Calculated properties

r2SCAN on HSE06 geometries gives a defect pair of Ag replacing Zn and Al replacing Zn in zinc oxide ZnO (charge +1, spin 1/2, about C1 symmetry, nucleus: Zn with 4 O at 1.95 to 2.03 Å, 3.35 Å from the atom with the most spin) (remark: the isotropic part lacks core polarization) a ⁶⁷Zn Fermi contact parameter a of -9.20 MHz and an axial hyperfine parameter b(⁶⁷Zn) (where A∥ = a + 2b) of -1.36 MHz.

HSE06 gives Rh replacing Ga in indium gallium zinc oxide InGaZnO4 (P2/m) (Ga and Zn ordered in rows, charge -1, spin 1/2, about Cs symmetry, nucleus: Zn with 4 O at 1.95 to 1.99 Å, 3.14 Å from the atom with the most spin, mean of 2 alike) (remark: the isotropic part lacks core polarization) a ⁶⁷Zn Fermi contact parameter a of -5.01 MHz and an axial hyperfine parameter b(⁶⁷Zn) (where A∥ = a + 2b) of -0.67 MHz.